ScInAl(11-20) slab (P-6m2, No. 187), 11.6 Å thick film | DFT-HSE06 (remark: doubtful: it includes the strain energy of another functional's geometry) | surface energy γ: 0.9 J/m2
Ag2PbBr4(110) slab (C2/m, No. 12), 4.2 Å thick film | SG4 (remark: doubtful: it includes the strain energy of another functional's geometry) | surface energy γ: 0.2 J/m2
Hf2MnIr (P4/mmm), (110) surface, 11.2 Å film | PET-OMat-S (machine-learned potential) | surface energy γ: 2.0 J/m2
Fe2NiGa(110) slab (F-43m, No. 216), 4.0 Å thick film | DFT-HSE06 (remark: doubtful: it includes the strain energy of another functional's geometry) | surface energy γ: 1.6 J/m2